Compound & Symmetry & Case & Theory & Remark & Electron band mass [m_e] \\
\hline
vacancy-ordered double perovskite Rb2SnCl6 & Fm-3m & +1.5% uniaxial strain along [110] & GGA-PBEsol & - & 0.49 \\
cubic perovskite cesium thallium trichloride & Fm-3m & +3% [111] uniaxial strain & LDA & - & 0.18 \\
Rb2CsScF6 & I4/m & -2.4% biaxial strain in the (110) plane & r²SCAN & - & 0.52 \\
SnGeSi2O8 & Pmmm & +1.6% uniaxial strain along [010] & rSCAN & - & 0.32 \\
Li6MgF8 & Fm-3m & ε_biax = +2% in the (110) plane & PBEsol+D3 & - & 0.71 \\
AlBNP & P-6m2 & in the unit cell of GaBNP & r²SCAN+D3(BJ) & - & 0.24 \\
K3Bi & Fm-3m & at 2 GPa & GGA-PBEsol & - & 0.09 \\
TaNbO5 & P1 & - & r²SCAN & doubtful & 2.34 \\
Ba2CaZr3O9 & Cmmm & - & LDA & - & 0.48 \\
Bi2Te2S & - & two-dimensional structure & GGA-PBE & - & 0.10 \\
ordered Ge0.5Sn0.5S & Pma2 & - & vdW-DF-cx & - & 0.32 \\
Li2TaNbO6 & R-3 & at 2 GPa & GGA-PBE & - & 0.64 \\
HfGe2SiO8 & Pmmm & - & GGA-PBE & - & 0.30 \\
AlB3As4 & P-43m & ε_biax = -4.5% in the (001) plane & GGA-PBEsol & doubtful: the gap is so narrow that the bands may be inverted & 0.31 \\
Sc2GaAlO6 & Cm & +0.75% [100] uniaxial strain & optB88-vdW & - & 0.61 \\
YNbO4 (yttrium niobate) & P-4m2 & - & LDA & doubtful & 0.57 \\
K3TaNb2O9 & Amm2 & - & GGA-PBEsol & - & 0.44 \\
Lu3C2I & P-3m1 & - & GGA-PBE & - & 0.27 \\
marcasite-type OsAs2 & - & ε_biax = +1% in the (010) plane & GGA-PBEsol & - & 0.30 \\
ordered CdS0.125Se0.875 & Pm & sheared by +4.5% between the [100] and [010] axes & LDA & - & 0.05 \\
Ga3AlIn2N6 & P31m & - & r²SCAN & - & 0.16 \\
BaF2 (barium fluoride) & Pnma & in the unit cell of PbF2 & GGA-PBE & - & 0.68 \\
TlAu3O2 & P-3m1 & - & GGA-PBE & - & 0.46 \\
SrCaTi2O6 & P4mm & in the unit cell of SrPbTi2O6 & GGA-PBEsol & doubtful & 0.62 \\